First-principles data

compound	functional	binding energy [meV]	√⟨r²⟩ [nm]	freeze-out temperature [K]
InP:Zn ([Zn] = 3×10¹³ cm⁻³, ε = +0.55%)	VASP (r2SCAN)	38.6	2.61	50.1